Computed values

the reaction CHNH2* → CNH2* + H* on Si-terminated IrSi(011) (axes b < a < c) / rev-vdW-DF2 (remark: this method missed its lab check) / activation barrier from the adsorbed reactant: 1.19 eV
bare anatase TiO2(101), ordered monolayer of the phosphonic acid C11H25O3P (R-PO(OH)2 → RPO3H* + H*, R = undecyl, H* on a surface anion), 5.17 molecules per nm², 2 per cell / BEEF-vdW on rev-vdW-DF2 geometries (remark: this kind of calculation missed its lab check; such changes were mostly too negative; protons moved, so the layer isn't quite the equation's product) / change in work function on coating (the step in the vacuum level, with no band bending): -1.40 eV
B at the Σ5 (210)[001] symmetric tilt grain boundary in fcc Cu, solute coverage of 1.17 nm⁻² / PBEsol (remark: the same calculation in r2SCAN missed its lab check) / segregation energy from its most stable site in bulk Cu (negative if bound) (most stable site): -1.69 eV
amorphous InGaZnO4, In atom (neighbours O at 2.05, 2.12, 2.16, 2.29 and 2.44 Å; nearest metal Ga at 2.98 Å; 2.03 Å from the defect) with the most spin in its sphere at an O vacancy (charge +1; the missing O was bonded to 2 In and 2 Ga; nearest metals In at 2.0 Å, Ga at 2.1 Å, Ga at 2.3 Å, In at 2.6 Å and Zn at 2.9 Å) / HSE06 on r2SCAN geometries (remark: a learned potential made the glass; it may ionize in a larger cell; this form is never the stable one in HSE06) / net s spin on the atom (in its PAW sphere): 0.071 electrons / net p spin on the atom (in its PAW sphere): 0.044 electrons / net d spin on the atom (in its PAW sphere): 0.011 electrons
the reaction HCl* → Cl* + H* on Ir(111) precovered with 5.8 O per nm², 1.03 nm² cell / harmonic transition-state theory on rev-vdW-DF2 (remark: this method missed its lab check on clean surfaces' barriers; any barrier to entering the layer is left out) / log10 of the reaction probability per collision from the gas (300 °C, if the layer doesn't block it): -0.1
amorphous form of In₂O₃, hydroxyl's O at interstitial H (charge +1) / r2SCAN with a full core hole (remark: such values missed their lab check; a learned potential made the glass; some sites aren't minima in HSE06; some sites include a lasting rearrangement of the glass) / onset of the O K-edge absorption (where the cross-section reaches 0.25 Mb, with 1 eV broadening, calibrated to ZnO's measured peak, mean over 16 sites): 533.16 eV / onset of the O K-edge absorption (where the cross-section reaches 0.25 Mb, with 1 eV broadening, calibrated to ZnO's measured peak, lowest of 16 sites): 532.54 eV / onset of the O K-edge absorption (where the cross-section reaches 0.25 Mb, with 1 eV broadening, calibrated to ZnO's measured peak, highest of 16 sites): 533.76 eV / scatter (1σ) of the onset of the O K-edge absorption (over 16 sites): 0.34 eV / onset of the O K-edge absorption (where the cross-section reaches 0.25 Mb, with 1 eV broadening, calibrated to ZnO's measured peak, mean over the 4 sites where it's bonded to 2 In): 532.78 eV / onset of the O K-edge absorption (where the cross-section reaches 0.25 Mb, with 1 eV broadening, calibrated to ZnO's measured peak, mean over the 11 sites where it's bonded to 3 In): 533.28 eV
4H-SiC, F–O complex (Fᵢ–Oᵢ), most stable configuration of each charge state / HSE06 (remark: not checked against measurements) / change in formation energy at a hydrostatic volume change of -1.5% (charge +1, Fermi level at the valence band top): 363 meV / change in formation energy at a hydrostatic volume change of +1.5% (charge +1, Fermi level at the valence band top): -350 meV / change in formation energy at -2% biaxial strain in the (001) plane (charge +1, Fermi level at the valence band top): 931 meV / change in formation energy at +2% biaxial strain in the (001) plane (charge +1, Fermi level at the valence band top): -699 meV / change in formation energy at -1% strain under uniaxial stress along [100] in the most favourable orientation (charge +1, Fermi level at the valence band top): 173 meV / change in formation energy at +1% strain under uniaxial stress along [100] in the most favourable orientation (charge +1, Fermi level at the valence band top): -153 meV
hydroxylated monoclinic ZrO2(-111), with 4.5 bridging OH per nm², reaction O-H* + Hf(NMe2)4 → O-Hf(NMe2)3* + HNMe2 (Hf(NMe2)4 = tetrakis(dimethylamido)hafnium) at a full inhibitor layer of (dimethylamino)trimethylsilane (bound by SiMe3(NMe2) + H* → SiC3H9* + C2H7N; 3.0 per nm²), less one molecule per cell,, 1.33 nm² cell, gas at 10 Pa / transition-state theory on rev-vdW-DF2//r2SCAN+rVV10 (remark: not checked against measurements; with estimated vibrations) / log10 of the net rate per site in s⁻¹, ignoring competing reactions (150 °C): -6.1 / log10 of the net rate per site in s⁻¹, ignoring competing reactions (250 °C): -6.1 / log10 of the net rate per site in s⁻¹, ignoring competing reactions (350 °C): -6.1